DFT results

GGA-PBEsol gives La$_{2}$NiGeO$_{6}$ in P4/mmm (remark: doubtful) a largest spin moment on one atom of 0.464 μB.
MS2 predicts that LiMnVF$_{6}$ in P4$_{2}$nm has a largest spin moment on one atom of 4.592 μB.
vdW-DF-C09 gives LiCo$_{3}$O$_{6}$ in C2/m a largest spin moment on one atom of 0.536 μB.
GGA-PBE gives LuNiAs in Cmcm a largest spin moment on one atom of 0.000 μB.
r²SCAN gives K2NaCr3F12 in R-3m a largest spin moment on one atom of 2.850 μB.
GGA-PBE gives HfNi$_{6}$Si$_{6}$ in P6/mmm a largest spin moment on one atom of 0.000 μB.
LDA predicts that BaSrFeBiO6 in F-43m (+3.6% biaxial strain in the (001) plane, other dimensions held) (remark: not the ground state) has a largest spin moment on one atom of 2.535 μB.
PBE+U gives Bi2Mn2Ga2O9 in Pbam a largest spin moment on one atom of 3.840 μB.